## interstitial H near the SiO₂/Si(001) interface, depth 0.5 Å in Si (interface 1), bonded to 1 O in charge state +1 and to 1 Si in charge state -1
HISS results
remark: one site in one model; its depth differs with its charge; the same calculation in HSE06 missed its lab check
ε(+1/0) − E_VBM, Si: 0.79 eV
ε(0/-1) − E_VBM, Si: 1.19 eV